Pca2₁ Hf0.25Zr0.75O2 with 6.25% Sc on cation sites, compensated by vacancies on 1.56% of O sites, zero stress, single Zr23Hf7Sc2O63 SQS, single domain, axis 1 ∥ long axis, axis 3 ∥ P (fluorite reference) by HSE06 hybrid DFT (remark: not checked against measurements) -> elastic constant C11 348 GPa, elastic constant C22 397 GPa, elastic constant C33 399 GPa, elastic constant C23 130 GPa, elastic constant C13 102 GPa, elastic constant C12 135 GPa
SiO2(101) (α-cristobalite, single SiOH: 4.9 nm⁻²), N atom (in C9H17N2Zr; bonded to 2 C and Zr; accepting an H bond from O; one of 2 alike) of the adsorbed product of the step O-H* + ZrCp(NMe2)3 → O-Zr(C5H5)(NMe2)2* + HNMe2, surface coverage 0.61 nm⁻² by r2SCAN ΔSCF on r2SCAN+rVV10 geometries (remark: not checked against measurements; the product may have lower forms) -> core-level N 1s binding-energy shift (relative to N bonded to 2 C and Zr in gaseous ZrCp(NMe2)3) 0.55 eV, initial-state part of the N 1s shift (relative to N bonded to 2 C and Zr in gaseous ZrCp(NMe2)3) 1.00 eV, final-state (screening) part of the N 1s shift (relative to N bonded to 2 C and Zr in gaseous ZrCp(NMe2)3) -0.45 eV